1. MoSi<sub>2</sub> in No. 139, molybdenum atoms randomly occupying silicon lattice sites, 18% of Si sites, equivalent to 12.2 per 100 total lattice sites: GGA-PBEsol (remark: a cell changed shape, which a film might not allow) typical distance from Mo to the nearest Mo 2.66 Å, typical distance from Mo to the nearest Si 2.55 Å, typical distance from Si to the nearest Si 2.61 Å
2. SiC in P63mc, C vacancy at the C core of the basal 90° Shockley partial, 4H polytype, Burgers vector 1/3⟨1-100⟩, line along ⟨11-20⟩, glide plane (0001), core structure: glide set, with the double-period reconstruction, one defect per 12.3 Å of line: dielectric-dependent r2SCAN hybrid on r2SCAN geometries (remark: the same calculation in r2SCAN missed its lab check in Si) binding energy to the dislocation (positive if they attract, Fermi level at mid-gap, charge 0 at the core and +2 in the bulk) 3.57 eV
3. oxidation of the In–P bond in the InP cluster model In(OH)<sub>2</sub>(H<sub>2</sub>O)-PH<sub>2</sub> by Br<sub>2</sub> in aqueous solution, 3 further explicit waters, etchant at 1 mol/L: ωB97M-V/C-PCM//B3LYP-D4 (remark: this method missed its lab check; includes the metal's uptake of water; the metal may hold too few waters) Gibbs energy of the reactant complex relative to the separated reactants (25 °C) -2.2 kJ/mol, Gibbs energy of the product complex relative to the separated reactants (25 °C) -317.6 kJ/mol
4. interstitial H in amorphous In-Ga-Zn oxide (In:Ga:Zn = 1:3:2), 168-atom sample no. 7, Fermi level at the conduction band minimum, against ½H2: r²SCAN (remark: a learned potential made the glass; the activation energy is too high, to judge by measurements) lowest formation energy plus long-range migration barrier (charge +1) 0.36 eV